Computed values

Task: estimate the optB88-vdW//rev-vdW-DF2 result for HCHO(ads) → HCO(ads) + H(ads) on the Ru(101̄5) surface (remark: the same calculation in rev-vdW-DF2 missed its lab check).
Answer: Ea from the adsorbed reactant 0.27 eV and ETS − E(gas-phase reactant) -1.52 eV

Q: What does DFT-PBEsol give for polar orthorhombic (Pca21) Hf0.5Zr0.5O2 with Al on 12.5% of the cation sites and F on 6.25% of the anion sites (stress-free, one quasi-random Hf14Zr14Al4O60F4 cell, single domain, axis 1 the long one and 3 along the polarization as counted from fluorite) (remark: not checked against measurements; a more distorted form of the stress-free polar phase is lower; uncertain, as one strain is very soft)?
A: The piezoelectric coefficient d33 is -2.2 pm/V, the piezoelectric coefficient d31 is -7.7 pm/V, the piezoelectric coefficient d32 is -1.4 pm/V, the piezoelectric coefficient d15 is -11.5 pm/V and the piezoelectric coefficient d24 is 8.4 pm/V.

Task: estimate the r2SCAN+rVV10 result for ZrO₂ (polar orthorhombic, No. 29) doped with Y and Nb on 3.12% and 3.12% of the cation sites respectively (fully relaxed at zero stress, one Zr₃₀YNbO₆₄ special quasirandom structure, uniform switching path that exchanges the polar and spacer layers) (remark: not checked against measurements; the band's highest image may be no saddle; another path to the same state is lower).
Answer: ferroelectric switching energy barrier 103.6 meV per formula unit

Q: What does DFT-HSE06 give for a substitutional C impurity at the Zr site (C_Zr) in ferroelectric orthorhombic zirconium(IV) oxide (remark: the carriers may be the host's own; a charge may not be stable; a further charge may be stable)?
A: The most positive stable charge state is 4 e.